Compound & Symmetry & Case & Theory & Remark & Surface energy σ [J m⁻²] \\
\hline
cubic InZnLaCa(1 1 0) slab & F-43m, cubic & 8.0 Å slab & PBEsol & - & 0.82 \\
tetragonal Mo6Ta(1 0 0) slab & I4/mmm, tetragonal & 7.9 Å slab & MS-PBEl & doubtful: it includes the strain energy of another functional's geometry & 3.59 \\
orthorhombic Al2InAs3(1 0 0) slab & Cmc2_1, orthorhombic & 12.3 Å slab & SevenNet-0 (machine-learned potential) & - & 0.47 \\
hexagonal AgAu3Pd3(10-10) slab & P6_3/m, hexagonal & 12.9 Å slab & AM05 & doubtful: it includes the strain energy of another functional's geometry & 1.59 \\
tetragonal In3Ti(1 0 0) slab & I4/mmm, tetragonal & 8.3 Å slab & PBEsol & - & 1.15 \\
tetragonal InFeZr2(1 1 0) slab & P4/mmm, tetragonal & 11.1 Å slab & MACE-MPA-0 (machine-learned potential) & - & 1.38 \\
tetragonal Cu2Ti3(1 1 0) slab & I4/mmm, tetragonal & 4.3 Å slab & EAM (force field) & - & 1.49 \\
rhombohedral Nb2TaC2(11-20) slab & R-3m, rhombohedral & 9.4 Å slab & HSEsol+SOC & doubtful: it includes the strain energy of another functional's geometry & 3.68 \\
InAu2Sb & P4/mmm & (110) surface, 11.2 Å film & PBEsol+D3(BJ) & doubtful: it includes the strain energy of another functional's geometry & 0.98 \\
monoclinic BiCuO2(0 1 0) slab & C2/m, monoclinic & 9.0 Å slab & AM05 & doubtful: it includes the strain energy of another functional's geometry & 0.43 \\
tetragonal RhIrBaB2(1 0 0) slab & I-4m2, tetragonal & 7.8 Å slab & r2SCAN+SOC & - & 1.54 \\
Y2Pt2In3 & C2/m & (001) surface, 13.6 Å film & r2SCAN & - & 1.05 \\
tetragonal IrV8(1 0 0) slab & I4/mmm, tetragonal & 8.9 Å slab & PBEsol & - & 3.25 \\
tetragonal NbTiZrN3(1 1 0) slab & I4mm, tetragonal & 4.4 Å slab & PBEsol & - & 1.44 \\
ZnHfN2 & P3m1 & (11-20) surface, 6.5 Å film & r2SCAN+rVV10 & - & 1.91 \\
monoclinic TlHClBr(0 1 0) slab & Cm, monoclinic & 12.5 Å slab & optB88-vdW & doubtful: it includes the strain energy of another functional's geometry & 0.15 \\
W4Ni3 & Cm & (010) surface, 4.0 Å film & PBEsol & doubtful: the cell's symmetry or starting geometry may have kept it from a lower structure & 2.91 \\
tetragonal FeNb2(1 0 0) slab & I4/mmm, tetragonal & 4.7 Å slab & PBEsol & - & 2.71 \\
monoclinic Mo10W(1 0 0) slab & C2/m, monoclinic & 9.5 Å slab & r2SCAN+SOC & doubtful: it includes the strain energy of another functional's geometry & 3.28 \\
orthorhombic Co2RhSc3Ge3(0 1 0) slab & Amm2, orthorhombic & 11.0 Å slab & PET-OMat-S (machine-learned potential) & - & 1.77 \\
GaSn2Sb & I-42d & (110) surface, 11.2 Å film & HSEsol & doubtful: it includes the strain energy of another functional's geometry & 0.69 \\
tetragonal Ir2Ti2Mg(1 0 1) slab & P4/mbm, tetragonal & 10.9 Å slab & BEEF-vdW & doubtful: it includes the strain energy of another functional's geometry & 1.96 \\
hexagonal Sn3Ni2IrLa3(10-10) slab & P-62m, hexagonal & 6.4 Å slab & HSE06 & doubtful: it includes the strain energy of another functional's geometry & 1.13 \\
cubic HgGd(1 1 0) slab & Pm-3m, cubic & 10.4 Å slab & PBEsol & - & 0.94 \\
TiSnS4 & P21/c & (001) surface, 9.1 Å film & HISS & doubtful: it includes the strain energy of another functional's geometry & -0.37 \\
trigonal Cu2YLiP2(10-10) slab & P-3m1, trigonal & 6.8 Å slab & r2SCAN+rVV10 & - & 1.80 \\
tetragonal PdRb2H2(1 1 0) slab & I4/mmm, tetragonal & 9.0 Å slab & LDA & doubtful: it includes the strain energy of another functional's geometry & 0.26 \\
PdAl & P213 & (110) surface, 10.3 Å film & PBEsol & - & 1.94 \\
monoclinic Bi3TeSe3(0 1 0) slab & P2_1/m, monoclinic & 4.0 Å slab & PBEsol & - & 0.24 \\
monoclinic Ni3PtCr(0 1 0) slab & C2/m, monoclinic & 5.4 Å slab & HSE06 & doubtful: it includes the strain energy of another functional's geometry & 2.31 \\
tetragonal AgTi2(1 0 1) slab & I4/mmm, tetragonal & 5.6 Å slab & LDA & doubtful: it includes the strain energy of another functional's geometry & 2.29 \\
hexagonal GaIr3Hf3Ge2(10-10) slab & P-62m, hexagonal & 5.6 Å slab & r2SCAN & - & 2.58 \\